DFT results

Na2HgCl3 in P-3m1 by PET-OMAD-S (machine-learned potential) -> lowest ω_opt(Γ) (< 0 if imaginary) 44.61 cm^-1
AgCuInNi in Pmmm by SevenNet-0 (machine-learned potential) -> lowest ω_opt(Γ) (< 0 if imaginary) 69.49 cm^-1
YAlN2 in R-3m by AM05 -> lowest ω_opt(Γ) (< 0 if imaginary) 175.8 cm^-1
Sc2GaN3 in P-3m1, -0.8% uniaxial strain along [11-20] by DFT-PBEsol -> lowest ω_opt(Γ) (< 0 if imaginary) 109.0 cm^-1
Sc2Se2Te, freestanding sheet, in-plane ε_xx = ε_yy = +3.6% by DFT-PBEsol -> lowest ω_opt(Γ) (< 0 if imaginary) 57.89 cm^-1
AgFe5Ni4Pt2 in Pmm2 by MACE-MPA-0 (machine-learned potential) -> lowest ω_opt(Γ) (< 0 if imaginary) 77.15 cm^-1
ThCu2 in P6/mmm by MACE-MPA-0 (machine-learned potential) -> lowest ω_opt(Γ) (< 0 if imaginary) 110.0 cm^-1
GeO2 in I41/amd by DFT (LDA) -> lowest ω_opt(Γ) (< 0 if imaginary) 197.9 cm^-1